Calculated properties

Formula & Space group & Method & Shear modulus G [GPa] & Tensile modulus [GPa] & experiment \\
\hline
rhombohedral Th$_{2}$BaO$_{2}$N$_{2}$ & R-3m, rhombohedral & r2SCAN & 58 & 151 & - \\
MnFe$_{2}$O$_{4}$ & P3m1 & r2SCAN+U & 40 & 107 & - \\
ZrOS & P-62m & r2SCAN & 45 & 124 & - \\
Ti$_{5}$Ni$_{8}$Ga$_{3}$ & Pm-3m & PBEsol & 48 & 133 & - \\
Fe$_{2}$Rh$_{3}$BeAl$_{4}$ & P4/mmm & r2SCAN & 93 & 238 & - \\
Cs$_{8}$AuTl$_{3}$In$_{5}$Ga$_{3}$ & P6$_{3}$ & r2SCAN+rVV10 & 8 & 21 & - \\
Cu$_{3}$Re$_{2}$O$_{10}$ & R-3m & r2SCAN+U & 10 & 25 & - \\
B2 NiAl & Pm-3m & r2SCAN & 84.3 & 218 & shear modulus 71.5 GPa (B2, 298 K), Young's modulus 190 GPa \\
La$_{2}$Be$_{2}$ZrO$_{7}$ & P-42$_{1}$m & r2SCAN & 43.5 & 118 & - \\
α-MnBi & - & r2SCAN & 26 & 66 & - \\
TiTa$_{2}$W$_{2}$B$_{4}$C$_{3}$ & P-6m2 & PBEsol & 266.3 & 631 & - \\
WFe$_{4}$SiB$_{2}$ & I4/mcm & r2SCAN & 119 & 298 & - \\